Calculated properties

With ωB97X-D3(BJ), we obtain for the gas-phase reaction MoOCl4 + SiH3OH → MoO(OSiH3)Cl3 + HCl (second reactant: a molecular model of a lone silanol, in its smallest model; surface modeled: silica) a ΔS of reaction at 1 bar and 298 K of -9.1 J/(mol K) and a zero-point energy correction to the reaction enthalpy of -7.8 kJ/mol.
With DFT-r2SCAN, we obtain for CaZn₅ in P6/mmm, hexagonal (remark: not checked against measurements) a resistivity–mean free path product for transport along a, constant-λ approximation of 12.5 ×10⁻¹⁶ Ω m², a ρ₀λ product along c (constant mean free path approximation) of 11.1 ×10⁻¹⁶ Ω m² and a ρλ averaged over directions at constant λ of 12.0 ×10⁻¹⁶ Ω m².
With B2GP-PLYP-D3(BJ)//ωB97X-D3(BJ), we obtain for the gas-phase dissociative ionization e⁻ + AlCl2(dmp) → AlCl2⁺ + dmp + 2 e⁻ (dmp: 3-dimethylaminopropyl) (remark: not checked against measurements) a thermochemical threshold at 0 K of 12.57 eV.
With transition-state theory with Eckart tunneling on PBE0-D3(BJ)//ωB97X-D3(BJ), we obtain for the protonolysis reaction Al(CH₃)₃ + (CH₃)₃CNH₂ → Al((CH₃)₃CNH)(CH₃)₂ + CH₄ in the gas phase (remark: the same calculation in ωB97M-V missed its lab check on rates) a log₁₀ of the rate coefficient in cm³ molecule⁻¹ s⁻¹ at 100 °C in the high-pressure limit of -15.8, a log₁₀ of the rate coefficient in cm³ molecule⁻¹ s⁻¹ at 200 °C in the high-pressure limit of -15.6, a log₁₀ of the rate coefficient in cm³ molecule⁻¹ s⁻¹ at 300 °C in the high-pressure limit of -15.5 and a log₁₀ of the rate coefficient in cm³ molecule⁻¹ s⁻¹ at 400 °C in the high-pressure limit of -15.3.
With DFT (LDA), we obtain for the Ruddlesden-Popper phase Ca₃Ti₂O₇ ((001) film at +2% biaxial strain, space group Cmc21, the ideal Ruddlesden-Popper cell's axes a ≤ b) (remark: not checked against measurements) a unit-cell edge length a of 3.862 angstrom, a lattice constant b of 3.862 angstrom, a unit-cell dimension c of 18.722 angstrom, a formula-unit volume of 139.64 Å3 and a mean octahedron–anion–octahedron bond angle of 155.5 °.
Calculations on the gas-phase dissociative ionization e⁻ + SnEtCl → SnEt + Cl⁺ + 2 e⁻ with CCSD(T)//ωB97X-D3(BJ) (remark: not checked against measurements) yield a thermochemical threshold at 0 K of 16.86 eV.
With r2SCAN+rVV10//rev-vdW-DF2, we obtain for the surface reaction Rh(acac)3(ads) → Rh(acac)2(ads) + acac(ads) on Rh(111) at an initial H coverage of 7.6 nm⁻² (1.57 nm² cell, acac: acetylacetonate) (remark: the same calculation in rev-vdW-DF2 missed its lab check on clean surfaces' barriers; the energy of spin polarization is rev-vdW-DF2's; no saddle, and the path may rise further; the slab's lower magnetic state isn't used) a proposed-path barrier height above the adsorbed initial state of 1.47 eV.
Calculations on the etch step (*GeF)(*Si)2SiF + HF(g) → (*Si)2SiF2 + *GeHF (HF breaking the Si-Ge dimer bond) on Si0.5Ge0.5(100)-(2×1), with one F on each dimer atom (at the Si that starts bonded to F at 1.60, Si at 2.35, Si at 2.36 and Ge at 2.47 Å, whose 2.47 Å bond breaks, 1.22 nm² cell) with rev-vdW-DF2//r2SCAN+rVV10 (remark: r2SCAN+rVV10 missed its lab check on barriers; one random arrangement of the alloy) yield an Ea (from the adsorbed state) of 1.20 eV, a transition state energy ETS referenced to the free reactants of 0.78 eV and a ΔE‡_rev of 2.32 eV.
Calculations on the gas-phase dissociative electron attachment e⁻ + C4F10 → n-C4F9⁻ + F (parent molecule: decafluorobutane) with PBE0-D3(BJ)//ωB97X-D3(BJ) (remark: not checked against measurements) yield a thermochemical threshold at 0 K of 3.27 eV.
Calculations on the (336̄2) twin in WC-type TaN with DFT-PBEsol (remark: not checked against measurements) yield an interfacial energy of the grain boundary of 2.898 J/m^2.
With transition-state theory on rev-vdW-DF2//r2SCAN+rVV10, we obtain for the reaction N-H* + WCl5 → N-WCl4* + HCl at a full inhibitor layer of acetylacetone (enol) (bound by Hacac + NH2* → C5H7O2* + NH3; 3.4 per nm²) on NH₂/NH-terminated amorphous Si₃N₄ (4.3 NH₂/nm², 4.3 NH/nm²) (in-plane cell area 1.16 nm², pressure of the gas 10 Pa) (remark: not checked against measurements; a structure isn't fully relaxed; from a constrained structure, not a true saddle; its edge-sharing tetrahedra may be unusually reactive; one patch of a glass that a learned potential made; other bonds change too; the final products' energy is unknown; the slab has a lower form; with estimated vibrations) a log10 of the site-normalized net reaction rate in s⁻¹ at 250 °C, with competing channels neglected of -30.1, a log10 of the site-normalized net reaction rate in s⁻¹ at 400 °C, with competing channels neglected of -23.6 and a log10 of the site-normalized net reaction rate in s⁻¹ at 550 °C, with competing channels neglected of -19.6.
With PBE0-D3(BJ)/SMD//B3LYP-D4, we obtain for the aqueous cleavage of the Si-H bond of SiH(SiH3)2-H (a cluster model of silicon) by OH⁻ with N(CH3)4⁺ (microsolvated by 3 additional H2O, c(preassociated etchant) = 1 mol/L, associative path) (remark: this method missed its lab check; in ωB97M-V/SMD it lies below a neighboring minimum, so is no barrier from that side) a Gibbs free energy change at 25 °C from the isolated reactants to the third transition state (transfer of hydrogen) of 45.0 kJ/mol.
With binary-encounter-Bethe (BEB) theory on Hartree-Fock orbitals with an ωB97M-V threshold, we obtain for gaseous POF3 (name: phosphoryl fluoride) (remark: not checked against measurements) a σ_ion (total, electron impact, 200 eV) of 5.65 Å², a σ_ion (total, electron impact, 500 eV) of 3.76 Å² and a σ_ion (total, electron impact, 1000 eV) of 2.41 Å².
With r2SCAN + Boltzmann transport with a constant mean free path, we obtain for NaAg₂ in Fd3̄m, cubic (relaxed using the r2SCAN functional) (remark: this method missed its lab check) an ordinary RH (295 K, B → 0) of -1.71 ×10⁻¹⁰ m³/C.
With RPBE-D3//r2SCAN+rVV10, we obtain for CF3COOH adsorbed on fluorinated α-Al2O3(0001), with 15.3 bridging F per nm² (coverage 0.73 per nm², intact) (remark: not checked against measurements) an adsorption energy E_ads (negative = exothermic) of -0.25 eV.
Calculations on the band of the N-H stretch of hydrogen-bonded NH bonded to two Si (mixed with the O-H stretch of hydrogen-bonded OH bonded to Si; the higher in wavenumber of 2 such; one mode per cell) on amorphous Si2N2O with 1.7 NH2, 3.4 OH and 3.4 NH per nm² (1.2 nm² cell) with r2SCAN+rVV10 (remark: one small patch, and a learned potential made the glass) yield an average length of the stretching bonds of 1.009 angstrom, a longitudinal Cartesian force constant between the bonded atoms of 42.1 eV/Å², a share of the assigned vibration in the band of 64 % and a H···O H-bond distance of 2.03 angstrom.
Calculations on (cyclopentadienyl)tris(dimethylamido)hafnium adsorbed on a full inhibitor layer of butanoic acid (bound by nPrCOOH → C4H7O* + O* + ½ H2; 4.0 per nm²) on clean W(110) (1.48 nm² surface unit cell) with r2SCAN+rVV10 yield a d_min(H_molecule–O_inhibitor) of 2.35 angstrom, a Δz of the precursor's Hf from the undisturbed layer's top heavy atom, positive above it of 1.1 angstrom and a q_Bader of the adsorbed molecule of 0.03 e.
Calculations on the gas-phase ion-pair formation e⁻ + BCl(OiPr) → BCl⁻ + OiPr⁺ (rearranged) + e⁻ with B2GP-PLYP-D3(BJ)//ωB97X-D3(BJ) (remark: not checked against measurements) yield a thermochemical threshold at 0 K of 10.01 eV.
Calculations on the Cu_Hf defect in HfZrO₄ in Pc, monoclinic (polar orthorhombic phase, Hf and Zr in alternate (001) planes, charge -1, spin 1, about C1 symmetry, nucleus: O with 1 Cu at 1.93 Å and 2 Zr at 2.04 to 2.16 Å, 1.93 Å from the atom with the most spin) with DFT-HSE06 yield an isotropic hyperfine interaction with the oxygen-17 nucleus of -30.4 MHz, a ¹⁷O anisotropic HFCC A_aniso (A∥ = A_iso + 2A_aniso) of -22.5 MHz, a ¹⁷O NQCC of -6.51 MHz, an asymmetry of the EFG tensor of 0.39, an atomic spin population (Voronoi partitioning) of 0.266 electrons and a s-projected spin magnetization within the atom's PAW sphere of 0.009 electrons.
Calculations on a Zr_Hf-Hᵢ pair in m-HfO₂ (μ_tot(q = 0) = 1 μB, μ_tot(q = -1) = 0 μB, q = 0 in a metastable atomic configuration) with DD-r2SCAN (remark: one charge is never the lowest (negative U); the host also self-traps holes; such barriers missed their lab check, and real ones can be far lower) yield a classical barrier for hole capture at charge state -1 (configuration-coordinate diagram) of 0.54 eV and a Marcus-theory energy barrier to hole capture, initial charge -1 of 0.18 eV.
Calculations on aqueous Si–N hydrolysis of the Si(NH₂)₃-NHSi(NH₂)₃ cluster model of SiN_x with water as the attacking species (associative route in pure H₂O, 3 explicit waters in addition to the reactants) with LC-ωPBE-D3(BJ)/SMD//B3LYP-D4 (remark: this method missed its lab check; ωB97M-V's Si-N barriers are far below those from measured etch rates) yield an overall free-energy barrier ΔG‡ (25 °C, largest climb from the reactants or any earlier minimum) of 69.0 kJ/mol and a log10(k_Eyring/s⁻¹) per bond at 25 °C in pure water of 0.7.
With ωB97M-V//ωB97X-D3(BJ), we obtain for gaseous Fe(CO)3(SMe2) (name: tricarbonyl(dimethyl sulfide)iron) (remark: a ground state's spin is unsure; spin-contaminated) an anion relaxation energy (E_relaxed − E_neutral geometry) of -0.47 eV.
With DFT-r2SCAN, we obtain for an O atom (bonded to 1 In, 1 Ga and 1 Zn; 3.53 Å from the defect) at an O vacancy holding one H (charge +1; as H on metal; the missing O was bonded to 1 In, 1 Ga and 1 Zn; nearest metals In at 2.0 Å, Zn at 2.0 Å, Ga at 3.4 Å, In at 3.6 Å and Zn at 4.1 Å) in low-density non-crystalline InGaZnO₄ (mass density 4.75 g/cm³) (remark: not checked against measurements; a learned potential made the glass; without the cell's charged background, about 0.2 eV higher per unit of positive charge; with the core hole its sign may differ) an initial-state O 1s binding energy relative to the average for oxygen in the defect-free film of -0.26 eV and a change in the atom's initial-state O 1s binding energy on introducing the defect of 0.23 eV.
With optB88-vdW//rev-vdW-DF2, we obtain for BCl₃_ads on ruthenium (0001) (remark: the same calculation in rev-vdW-DF2 missed its lab check) an E_ads (negative if bound) of -1.54 eV and a formation energy w.r.t. HCl(g) + BH₃(g) + H₂(g) of -3.97 eV.